First-principles data

formula  case  method  mean Ge bond length [Å]
m-ZrO2 (space group P21/c) with substitutional Y at 12.5% and Ge at 6.25% of cation sites plus charge-compensating vacancies at 3.12% of O sites  stress-free, one quasi-random Zr26Y4Ge2O62 cell  r2SCAN+rVV10  1.905